Calculated properties

α-cristobalite SiO2(101) with 4.9 single silanols per nm², reaction O-Si(SiCl3)Cl2* + H2 → O-SiH(SiCl3)Cl* + HCl (co-reactant's ligand exchange; following O-H* + Si2Cl6 → O-Si(SiCl3)Cl2* + HCl; the grafted Si is bonded to one O of the surface; SiCl3 = trichlorosilyl), 1.63 nm² cell by RPBE//r2SCAN+rVV10 (remark: not checked against measurements) => adsorption energy before reaction (negative if bound) 0.06 eV, reaction energy (from the separated reactants to the separated products) 0.81 eV, reaction energy (from the separated reactants to the adsorbed products, before desorption) 0.96 eV, desorption energy of the gaseous product -0.15 eV
(0001) face of beta-Si3N4 carrying 6.0 NH2 and 6.0 NH groups per square nanometer, etch step (*N)2(*NH)SiBr + HF(g) → (*N)2(*NH)SiF + HBr(g) (HF replacing Br), cell area 1.50 nm² by HSE06-D3(BJ)//r2SCAN+rVV10 with a CCSD(T) cluster correction (remark: not checked against measurements) => adsorption energy before reaction (negative if bound) -0.75 eV